Computed values

* KNaZn2P2 (P-3m1): SOGGA volume per atom 21.4 Å³/atom
* YSc3O8 (Cm), ε_biax = +1.6% in the (010) plane: SevenNet-l3i5 (machine-learned potential) volume per atom 11.7 Å³/atom
* Si5CGe4 (I-4m2), under 3 GPa: r²SCAN volume per atom 18.2 Å³/atom
* CuInSnSe4 (I-4): GGA-PBEsol volume per atom 26.0 Å³/atom